adsorbed CH₃CH₂O on Ru(0001) with preadsorbed F at 11.8 atoms/nm², periodic surface cell of 1.02 square nanometres
functional: rev-vdW-DF2
minimum adsorbate–surface O–Ru distance: 2.08 Å
longest C-H bond length in the adsorbate: 1.10 Å
C–C bond distance in the adsorbate: 1.50 Å
C–O bond length in the adsorbate: 1.53 Å